| Formula | Space group | Case | Functional | Remark | Result |
|---|---|---|---|---|---|
| ZrPbO$_3$ | No. 55 | Cu$_{i}$ center | HSE | a lower state may be missing; the carriers may be the host's own; this method missed its lab check on levels | zero phonon line (electron capture at charge +2) 2.42 eV; relaxation energy (electron capture at charge +2) 1.58 eV; mean phonon energy (electron capture at charge +2) 51 meV; lower bound on the Huang Rhys factor (electron capture at charge +2) 30.9; classical barrier to nonradiative capture (electron capture at charge +2) 0.11 eV; emission peak if radiative (electron capture at charge +2) 0.84 eV |
| GaAl3P4 | P-43m | Ba on Ga's site, an ordered alloy | DD-RSH-CAM | this method missed its lab check on levels | zero phonon line (electron capture at charge 0) 1.37 eV; relaxation energy (electron capture at charge 0) 0.29 eV; mean phonon energy (electron capture at charge 0) 26 meV; classical barrier to nonradiative capture (electron capture at charge 0) 1.00 eV; emission peak if radiative (electron capture at charge 0) 1.08 eV; emission width at 300 K (electron capture at charge 0) 0.30 eV |
| cubic La$_2$O$_3$ | No. 206 | W$_{i}$ center | HSE | a lower state may be missing; a charge may not be stable; this method missed its lab check on levels | zero phonon line (electron capture at charge +5) 2.53 eV; relaxation energy (electron capture at charge +5) 1.04 eV; mean phonon energy (electron capture at charge +5) 62 meV; lower bound on the Huang Rhys factor (electron capture at charge +5) 16.8; classical barrier to nonradiative capture (electron capture at charge +5) 0.53 eV; emission peak if radiative (electron capture at charge +5) 1.48 eV |
| AlSb | No. 216 | Nb$_{Al}$ center | HSE | - | zero phonon line (hole capture at charge -1) 1.41 eV; relaxation energy (hole capture at charge -1) 0.80 eV; emission peak if radiative (hole capture at charge -1) 0.61 eV; emission width at 300 K (hole capture at charge -1) 0.48 eV |
| wurtzite CdSe | P63mc | Ni on Cd's site | r2SCAN+rVV10 with HSE06 band edges | this method missed its lab check on levels | zero phonon line (electron capture at charge +1) 1.33 eV; relaxation energy (electron capture at charge +1) 0.23 eV; mean phonon energy (electron capture at charge +1) 20 meV; lower bound on the Huang Rhys factor (electron capture at charge +1) 11.6; classical barrier to nonradiative capture (electron capture at charge +1) 1.30 eV; emission width at 300 K (electron capture at charge +1) 0.26 eV |
| ordered Mg$_{0.5}$Zn$_{0.5}$O | No. 26 | Na$_{Mg}$ center, ordered phase of the alloy | HSE | not checked against measurements | zero phonon line (electron capture at charge 0) 3.17 eV; relaxation energy (electron capture at charge 0) 0.80 eV; mean phonon energy (electron capture at charge 0) 54 meV; lower bound on the Huang Rhys factor (electron capture at charge 0) 14.9; classical barrier to nonradiative capture (electron capture at charge 0) 1.74 eV; emission peak if radiative (electron capture at charge 0) 2.37 eV |
| Si$_2$CN$_4$ | No. 41 | Sn$_{C}$ center | r2SCAN with HSE06 band edges | - | zero phonon line (electron capture at charge 0) 3.01 eV; relaxation energy (electron capture at charge 0) 1.45 eV; mean phonon energy (electron capture at charge 0) 61 meV; lower bound on the Huang Rhys factor (electron capture at charge 0) 24.0; classical barrier to nonradiative capture (electron capture at charge 0) 0.41 eV; emission width at 300 K (electron capture at charge 0) 0.77 eV |
| ordered GeSe$_{0.75}$S$_{0.25}$ | No. 2 | Pd$_{Ge}$ center, ordered alloy, 2i site coordinated by 1 S and 2 Se, mean distance 2.53 Å | HSE | - | zero phonon line (hole capture at charge -2) 0.85 eV |